TaTiO4 [Cmmm, no. 65] was studied in revPBE, where its density of states within about 0.2 eV of the Fermi energy equals 0.515 states/eV per atom, its spin polarization near the Fermi level equals 68.28 % and its max. atomic spin moment ms equals 0.576 Bohr magnetons.
Within PET-MAD-S 1.6 (machine-learned potential), HfZrNb2O8 [Pmm2, no. 25] (+1% biaxial strain in the (001) plane, other dimensions held) is found to have an energy relative to the unstrained structure of 4.064 meV atom⁻¹ and a mean in-plane stress σ∥ (positive = tensile) of 5.952 GPa.